1. monoclinic HfO2, Sr substituting for Hf complexed with interstitial Li, N↑ − N↓ equivalent to 0 μB at q = +1 and 1 μB at q = 0: DD-r2SCAN (remark: one charge is never the lowest (negative U); from an extrapolated curve; such values missed their lab check) reorganization energy in charge state +1, from the optimized geometry of charge state 0 2.75 eV
2. diamond cubic Si, substitutional C complexed with interstitial F, net magnetization 1 μB (q = 0), 0 μB (q = -1), metastable geometry for q = -1: DFT (r2SCAN) (remark: one charge is never the lowest (negative U); one charge would lose its carrier to a band; such values missed their lab check) reorganization energy in charge state 0, from the optimized geometry of charge state -1 0.20 eV, Huang–Rhys factor on the q = 0 potential energy surface, starting from the q = -1 structure 9.5, effective phonon frequency ħΩ for charge state 0 in the 0/-1 configuration coordinate diagram 21 meV, effective phonon frequency ħΩ for charge state -1 in the 0/-1 configuration coordinate diagram 21 meV, emission FWHM at 0 K for hole capture in charge state -1 0.17 eV
3. 4H-SiC (space group P63mc, #186), Ge substituting for Si complexed with a vacant Si site, Si_k–Si_k site pair, M(q = -2) = 2 μ_B, M(q = -3) = 1 μ_B: HISS (remark: the spin is unsure; the pair isn't bound at some charges; such values missed their lab check) reorganization energy in charge state -2, from the optimized geometry of charge state -3 0.43 eV, Huang–Rhys factor on the q = -2 potential energy surface, starting from the q = -3 structure 5.8, effective phonon frequency ħΩ for charge state -2 in the -2/-3 configuration coordinate diagram 68 meV, reorganization energy in charge state -3, from the optimized geometry of charge state -2 0.44 eV, Huang–Rhys factor on the q = -3 potential energy surface, starting from the q = -2 structure 5.7, effective phonon frequency ħΩ for charge state -3 in the -2/-3 configuration coordinate diagram 72 meV
4. beta-Ga2O3 (space group C2/m), Pd on Ga's site, on the Ga site with 6 O neighbours at a mean 2.00 Å, net spin 1 μB at charge 0 and 2 μB at charge -1: hybrid DFT (HSE06) (remark: such values missed their lab check) reorganization energy in charge state 0, from the optimized geometry of charge state -1 1.23 eV, Huang–Rhys factor on the q = 0 potential energy surface, starting from the q = -1 structure 23, effective phonon frequency ħΩ for charge state 0 in the 0/-1 configuration coordinate diagram 48 meV, reorganization energy in charge state -1, from the optimized geometry of charge state 0 1.31 eV, Huang–Rhys factor on the q = -1 potential energy surface, starting from the q = 0 structure 27, effective phonon frequency ħΩ for charge state -1 in the 0/-1 configuration coordinate diagram 43 meV